- regular Ga–O bond near the interface between amorphous InGa3Zn2O8 and amorphous HfO2 on top of it, 2.2 Å into the amorphous InGa3Zn2O8 from interface 1, total charge 0, reaction: Ga-O + HF → Ga-F + H-O: r2SCAN (remark: one path at one site in one model; the bonds that change differ from those named; an end point may not be fully relaxed; more than one step, with one saddle converged; the path dips below its start; not checked against measurements) activation barrier in the forward direction 0.80 eV
- oxygen vacancy near the a-Al2O3/a-In3GaZn2O8 interface, 6.7 Å into the amorphous In3GaZn2O8 from interface 2, total charge +1, reaction: H in the O vacancy → the vacancy + H on a nearby anion: HSE06 (remark: one path at one site in one model; not checked against measurements) activation barrier in the forward direction 0.49 eV
- oxygen vacancy near the Al2O3/Al0.25Ga0.75N(0001) interface, 0.8 Å into the amorphous Al2O3 from interface 1, the Ga face, (0001), of Al0.25Ga0.75N against Al2O3, total charge +2, reaction: H in the O vacancy + H on a nearby anion → the vacancy + H2: r2SCAN (remark: one path at one site in one model; not checked against measurements) activation barrier in the forward direction 1.10 eV, back-reaction barrier, E_b,rev 0.11 eV, energy of reaction (final minus initial state) 0.99 eV
- silicon dangling bond back-bonded to one silicon and two germanium atoms near the interface of HfO2/SiO2 on Si0.75Ge0.25(001) biaxially strained to match silicon, 0.6 Å into the Si0.75Ge0.25 from interface 4, the lower (001) face of Si0.75Ge0.25 against SiO2, total charge 0, reaction: Si• + HF → Si-F + H: LC-ωPBE (remark: one path at one site in one model; a route with other bond changes is lower; the released atom ends up bonded, not free; not checked against measurements) activation barrier in the forward direction 1.92 eV, back-reaction barrier, E_b,rev 1.82 eV